r2SCAN gives a neutral Zn vacancy in Zn2Ge3O8 [P4332] (Zn-rich) a unrelaxed formation energy of 7.58 eV and a change of net moment of 2 μB.
r2SCAN gives the orthorhombic Ca4PNSe (110) surface [No. 63] (terminated by a half-occupied layer of Ca over Ca, from the bulk band edges) an electron affinity of 0.95 eV.
r2SCAN with HSE06 band edges predicts that the point defect F(O) in eulytite-type bismuth germanate (remark: further charges may be stable) has a transition level above valence band (+1/-1) of 3.12 eV and a transition level below conduction band (+1/-1) of 1.84 eV.
r2SCAN+rVV10 with HSE06 band edges predicts that As vacancy in Al2SbAs [I-42d] (in the growth that favours it most) has a formation energy with Fermi level at valence band top (charge +1) of 2.12 eV, a formation energy with Fermi level at valence band top (charge 0) of 2.86 eV, a formation energy with Fermi level at valence band top (charge -1) of 3.64 eV, a formation energy with Fermi level at valence band top (charge -2) of 5.64 eV and a formation energy with Fermi level at valence band top (charge -3) of 7.71 eV.
HSE06 gives the monoclinic Cd2Ge2AsP3 (001) surface [No. 5] (terminated by a half-occupied layer of As over Cd, from the bulk band edges) an ionization potential of 4.87 eV.
r2SCAN+rVV10 with HSE06 band edges gives Eu on Ag's site in Ag2MgSiTe4 [I-42m] (in the growth that favours it most) (remark: further charges may be stable) a formation energy with Fermi level in mid gap of 1.87 eV.
HSE06 gives the orthorhombic thallium(III) fluoride (100) surface [No. 62] (terminated by F over 2 F, Tl and F, from the bulk band edges) an ionization potential of 11.89 eV.
HSE06 predicts that interstitial tantalum (Ta(i)) diffusion in orthorhombic yttrium fluoride (2+ charge state, unpaired electrons: 1) has a migration barrier (along [0 1 0]) of 1.48 eV.
HSE06 predicts that S(N)-O(N) in aluminum nitride (remark: at or just beyond a band edge in HSE06) has a transition level above valence band (0/-1) of 5.76 eV and a transition level below conduction band (0/-1) of -0.16 eV.
HSE06 gives the tetragonal cadmium gallium tin arsenide CdGa2SnAs4 (110) surface [No. 121] (terminated by a half-occupied layer of Ga2As2 over CdSnAs2, from the bulk band edges) an ionization potential of 4.66 eV.
r2SCAN+U+rVV10 gives a substitutionally disordered alloy of VP0.5Mo0.5O5 [No. 85] a volume of 11.8 Å³/atom.
r2SCAN predicts that the (113) facet of tetragonal Hf2NiAl8 intermetallic [No. 123] (terminated by 2 Al over HfAl) has an outer atoms move out from slab middle (Al) of 0.12 Å.